| Crystal | Functional | Remark | κL(300 K) [W/m·K] |
|---|---|---|---|
| Fe69Zr13Ni11B7 metallic glass | r²SCAN | a learned potential made the glass; this method failed its lab check | 0.81 |
| Fe62Mo10W8B20 metallic glass | r²SCAN | a learned potential made the glass; this method failed its lab check | 0.69 |